Computed values

According to HSE06-D3(BJ)//r2SCAN+rVV10, the reaction N-H* + N-AlMe2* → (N)2AlMe* + CH4 (later ligand exchange; following N-H* + AlMe3 → N-AlMe2* + CH4; the grafted Al is bonded to one N and one NH2 of the surface) on AlN(10-10) with NH2 on every surface Al and H on every surface N, one per atom (0.93 nm² cell) (remark: not checked against measurements) has a ΔE to the non-interacting products (reaction energy) of 0.76 eV, a reaction energy including product desorption, at the best site found of 0.36 eV, a ΔEr to the adsorbed product state, prior to desorption of 0.61 eV and a desorption energy of the volatile product of 0.15 eV.
At the r2SCAN meta-GGA level, interstitial H in amorphous In-Ga oxide (In:Ga = 1:5) (180-atom sample no. 1) (remark: a learned potential made the glass; not checked against measurements) shows an average relative energy across all O sites, with the most stable configuration found as zero, charge +1 of 0.87 eV and an energy standard deviation across all O sites, charge +1 of 0.34 eV.
At the rev-vdW-DF2 level, the surface dissociation step H2(ad) → 2 H(ad) on molybdenum(111) (remark: not checked against measurements) shows a reaction energy relative to isolated adsorbed species, without coadsorbate interactions of -0.90 eV.
At the optB88-vdW//rev-vdW-DF2 level, the CH3Cl–ScSi(010) adsorption system (scandium/silicon surface termination, Miller indices in the c < a < b setting) (remark: the same calculation in rev-vdW-DF2 missed its lab check on binding energies; the program warned about an electronic state) shows a free energy of adsorption with harmonic vibrational contributions at 200 °C and 10 Pa of 0.39 eV, a free energy of adsorption with harmonic vibrational contributions at 300 °C and 10 Pa of 0.60 eV and a free energy of adsorption with harmonic vibrational contributions at 400 °C and 10 Pa of 0.81 eV.
At the HSE06 hybrid DFT level, interstitial H paired with a vacancy on the In sublattice in InGaZnO4 (#10) (Ga and Zn ordered in rows, charge -1, spin 1/2, on the In site with 6 O at a mean 2.19 Å, about Cs symmetry, nucleus: Ga with 5 O at 1.87 to 2.17 Å, 3.7 Å from the atom with the most spin, mean of 2 alike) shows a ⁶⁹Ga nuclear quadrupole coupling eQV_zz/h of 10.3 MHz, a η_EFG of 0.18 and an atomic spin population (Voronoi partitioning) of -0.001 electrons.
According to transition-state theory on ωB97M-V//r2SCAN+rVV10, (diisopropylamino)silane adsorbed on methylated amorphous SiO2 (a model of SiOCH), with 2.8 Si-CH3 and 1.4 OH per nm² (1.45 nm² cell) (remark: not checked against measurements; one patch of a glass that a learned potential made; the slab may have a lower form) has an Arrhenius activation energy of molecular desorption at 250 °C of 0.70 eV, a 150 °C rate constant for desorption as the intact molecule, as log10(k/s⁻¹) of 10.4, a 250 °C rate constant for desorption as the intact molecule, as log10(k/s⁻¹) of 12.0 and a 350 °C rate constant for desorption as the intact molecule, as log10(k/s⁻¹) of 13.1.
According to DFT (PBEsol), polar orthorhombic (Pca21) HfO2 with Al on 6.25% of the cation sites, Y on 6.25% of the cation sites and compensating vacancies on 3.12% of the O sites (stress-free, one quasi-random Hf28Al2Y2O62 cell, single domain, axis 1 the long one and 3 along the polarization as counted from fluorite) (remark: not checked against measurements; the polar phase is strongly distorted) has a 33 component of the piezoelectric stress tensor e of -0.89 C/m², a 31 component of the piezoelectric stress tensor e of -0.41 C/m², a 32 component of the piezoelectric stress tensor e of -0.90 C/m², a 15 component of the piezoelectric stress tensor e of 0.23 C/m² and a 24 component of the piezoelectric stress tensor e of 1.26 C/m².
According to scalar-relativistic Hartree-Fock, an isolated pair of neutral P and I atoms (lowest electronic state found, relative to the separate atoms) (remark: not checked against measurements) has a V(r = 0.6 Å) of 883.9 eV, a V(r = 0.7 Å) of 536.3 eV, a V(r = 0.8 Å) of 334.0 eV, a V(r = 0.9 Å) of 217.9 eV, a V(r = 1 Å) of 147.7 eV and a V(r = 1.1 Å) of 102.5 eV.
At the a collision-limit estimate on ωB97M-V//PBE0-D3(BJ) level, the gas-phase reaction SnF4(C2H4) → SnF4 + C2H4 (remark: not checked against measurements; a ligand is only loosely held) shows an upper-limit estimate of log10(k∞ / s⁻¹) at T = 200 °C of 12.6.
At the ωB97M-V//ωB97X-D3(BJ) level, the gas-phase ion-pair formation e⁻ + SnMe2 → SnMe⁺ + CH3⁻ + e⁻ (remark: not checked against measurements) shows a 0 K thermochemical threshold energy of 9.04 eV.
According to r2SCAN+rVV10, Ca2ZrO4 in the Ruddlesden-Popper structure ((001) film at -2% biaxial strain, space group Pbca, the ideal Ruddlesden-Popper cell's axes a ≤ b) (remark: not checked against measurements) has an a-axis length of 3.969 Å, a lattice parameter b of 3.969 Å, a cell parameter along the c axis of 12.037 Å, a formula unit volume Vfu of 94.81 Å³ and a mean octahedron–anion–octahedron bond angle of 145.3 °.
At the r2SCAN+rVV10//rev-vdW-DF2 level, an adlayer of atomic H on Mo/Si-terminated tetragonal MoSi2(110) (1.25 nm² cell) (remark: not checked against measurements) shows an E_f per adsorbate at 22.4 nm⁻² (average, referenced to H2(g)) of -0.14 eV and an E_f per adsorbate at 24.0 nm⁻² (average, referenced to H2(g)) of -0.05 eV.
At the RPBE//rev-vdW-DF2 level, the reaction Ru(CH3)Cp(CO)2* + O* → Ru(CH3)(CO)2* + cyclo[CH(O)CHCHCHCH]* on Ru(0001) (remark: this method puts whole depositions too far uphill) shows a reaction energy relative to isolated adsorbed species, without coadsorbate interactions of 0.57 eV.
According to rev-vdW-DF2, Rh(CF3C(O)CC(CF3)O)(CO)2* → Rh(CO)2* + CF3C(O)CC(CF3)O* on Rh(111) (remark: the barrier may be far too high, as the path may not begin at the reactant's lowest pose) has a length of the breaking Rh-C bond in the transition state of 3.74 Å, a magnitude of the TS imaginary frequency with the slab atoms held fixed of 44 1/cm, a q_ads(TS), net Bader charge of -1.09 e and a zero-point energy correction to the forward activation energy of 0.01 eV.
At the r2SCAN meta-GGA level, Sb at the Cu(111)/β-Si3N4(0001) coincidence interface (one solute atom per 0.50 nm², matched at 9:1 surface cells, rotated by 0°, Si3N4 strained by -0.3% and -0.3%) (remark: this method missed its lab check; an idealized interface, with no sites tried inside the Si3N4; the conductor would break within itself first; the fracture surfaces are metastable) shows an effect of solute on work of separation, per solute atom, Rice-Wang (positive = cohesion-enhancing, negative = embrittling), Cu-side fracture surface carrying the solute of -1.64 eV and a solute-induced change in work of separation, with the solute on the Cu side after fracture of -0.53 J/m2.
According to r2SCAN+rVV10, Zn/Si co-doped zinc-blende GaN (16.7% Zn and 16.7% Si, as fractions of cation sites) (stress-free, one quasi-random Ga32Zn8Si8N48 cell) has a unit-cell volume per cation site of 21.96 Å³.
At the DFT (PBEsol) level, the polar Pca2₁ phase of Hf0.5Zr0.5O2 with 6.25 cat.% Sm and compensating vacancies on 1.56% of O sites (stress-free, one quasi-random Hf15Zr15Sm2O63 cell, uniform polarization reversal with oxygen crossing the cation planes, through Pbcm) (remark: not checked against measurements) shows a polarisation switching barrier of 141.9 meV per formula unit, an energy offset of the reversed-polarization state from the starting state, without dopant migration of 4.0 meV per formula unit and a Psp (half the switching charge along c) of 66.0 μC/cm².
At the transition-state theory on optB88-vdW//r2SCAN+rVV10 level, the reaction Ru(EtCp)2 → C14H17Ru* + H* (by C-H scission; Ru(EtCp)2 = bis(ethylcyclopentadienyl)ruthenium) at a full inhibitor layer of butylphosphonic acid (bound by BuPO3H2 → PC4H10O3* + ½ H2; 5.4 per nm²), less one molecule per cell, on clean W(110) (1.48 nm² cell, gas at 10 Pa) (remark: not checked against measurements; an unconfirmed saddle; assumes that the H is carried off; the reference layer relaxed to a lower form; with estimated vibrations) shows a log10 of the net turnover frequency in s⁻¹ at 150 °C, neglecting competing reactions of -15.0, a log10 of the net turnover frequency in s⁻¹ at 250 °C, neglecting competing reactions of -12.5 and a log10 of the net turnover frequency in s⁻¹ at 350 °C, neglecting competing reactions of -10.7.
At the ωB97M-V//ωB97X-D3(BJ) level, the gas-phase ligand exchange PtCl2(CO)2 + SiH2I2 → PtClI(CO)2 + SiH2ClI shows a κ_Eckart (highest TS, 100 °C) of 1, a κ_Eckart (highest TS, 200 °C) of 1, a κ_Eckart (highest TS, 300 °C) of 1 and a κ_Eckart (highest TS, 400 °C) of 1.
At the DFT (PBEsol) level, He migration by the interstitial mechanism in Cu (Fm-3m) (path: the lowest for long-range travel) shows an E_mig of 0.06 eV.
According to HSE06 hybrid DFT, Ge(i) diffusion in CuAu-I ordered InGaAs2 (#115) (an ordered alloy, path: the lowest for long-range travel within one plane, charge +2) (remark: not checked against measurements) has an E_mig of 1.17 eV.
According to ωB97X-D3(BJ), gaseous Al(SH) (name: (sulfanyl)aluminium) has an Al–S interatomic distance of 2.235 Å.
At the HSE06 ΔSCF on r2SCAN+rVV10 geometries level, a Ge atom (bonded to 4 Cl, and to O of the surface) of intact adsorbed GeCl4 on amorphous Al2O3 surface with OH at an areal density of 7.2 nm⁻² (coverage 0.90 per nm²) (remark: not checked against measurements; one small patch, and a learned potential made the glass; the surface is metastable, as it has a lower form; a 3p hole stands in for the 3d one; a bond of the surface opens) shows a Ge 3d5/2 chemical shift referenced to the germanium atom bonded to 4 Cl in the free GeCl4 molecule of -1.85 eV.
At the HSE06 ΔSCF on r2SCAN+rVV10 geometries level, a surface Hf atom (bonded to 6 O, and to N of the adsorbate; 1.8 Å below the adsorbate-free surface's top heavy atom; one of 2 alike) beside the adsorbed product of the step O-H* + Zr(NMe2)4 → O-Zr(NMe2)3* + HNMe2 on monoclinic HfO2(-111) hydroxylated to 2.3 bridged and 2.3 terminal OH groups/nm² (coverage 0.76 per nm²) (remark: its lab check passed, but had no case like this; the product may have lower forms; less sure for a transition metal in a compound) shows a Hf 4f7/2 core-level shift with respect to the substrate line of -0.01 eV.
At the scalar-relativistic PBE0 level, an isolated neutral Ni–Os atom pair (lowest electronic state found, head-on collision, by centre-of-mass energy) (remark: not checked against measurements; lacks spin-orbit coupling, which matters here) shows a distance of closest approach at 1 eV of 1.735 Å, a distance of closest approach at 3 eV of 1.655 Å, a distance of closest approach at 10 eV of 1.498 Å, a distance of closest approach at 30 eV of 1.298 Å and a distance of closest approach at 100 eV of 1.066 Å.
At the r2SCAN on r2SCAN+rVV10 geometries level, intact adsorbed H2O on clean (100) surface of silicon with p(2×2) ordering of buckled dimers (coverage 0.85 per nm²) shows an adsorbate-induced VL shift vs. the surface before adsorption of -0.61 eV.
At the r2SCAN+rVV10//rev-vdW-DF2 level, splitting of chemisorbed SiHCl into adsorbed SiH and a chlorine adatom on Si-terminated NbSi2(10-12) (remark: the same calculation in rev-vdW-DF2 missed its lab check; the saddle is mainly another motion than the bond's breaking) shows a forward activation barrier from the adsorbed reactant of 0.44 eV.
At the optB86b-vdW level, a stack of MoS2, MoS2 and WS2 (bottom to top) in AbA BcB CaC stacking (sites lettered from the bottom, anions in capitals, strained to a common lattice) (remark: not checked against measurements) shows an interlayer spacing between layers 1 and 2 from the bottom (nearest atomic planes) of 3.035 Å and an interlayer spacing between layers 2 and 3 from the bottom (nearest atomic planes) of 3.057 Å.
According to r2SCAN meta-GGA, an O atom (bonded to 1 In and 2 Ga; 2.52 Å from the defect) at an O vacancy holding two H (charge 0; as two H on metals; the missing O was bonded to 2 In and 2 Ga; nearest metals Ga at 1.7 Å, Ga at 2.2 Å, In at 2.4 Å, In at 2.4 Å and Zn at 3.6 Å) in amorphous 4:2:3 indium-gallium-zinc oxide (remark: such values missed their lab check; a learned potential made the glass; the sign means little, as η is near 1) has a ¹⁷O QCC (C_Q) of 4.28 MHz and a quadrupolar asymmetry of 0.93.
According to ωB97M-V//ωB97X-D3(BJ), gaseous Ir(O2CH)3 (name: tris(formato)iridium) has a change in cation energy upon geometry optimization from the neutral structure of -0.19 eV.
According to scalar-relativistic r2SCAN, an isolated neutral Rh–Ag atom pair (lowest electronic state found) has a highest occupied molecular orbital energy at a separation of 0.8 Å of -5.09 eV, a highest occupied molecular orbital energy at a separation of 0.9 Å of -5.00 eV, a highest occupied molecular orbital energy at a separation of 1 Å of -5.15 eV, a highest occupied molecular orbital energy at a separation of 1.1 Å of -4.86 eV, a highest occupied molecular orbital energy at a separation of 1.2 Å of -4.46 eV and a highest occupied molecular orbital energy at a separation of 1.3 Å of -4.21 eV.
At the HSE06-D3(BJ)//r2SCAN+rVV10 with a CCSD(T) cluster correction level, the reaction H(g) + Br* → HBr(g) (abstraction by a radical) at a surface Ge atom on (2×1) phase of Br-covered Ge(001) (2.56 nm² cell) (remark: r2SCAN+rVV10 missed its lab check on barriers; no saddle was found) shows an effective energy barrier including the desorption step (largest climb from any state to any later state) of 0.32 eV.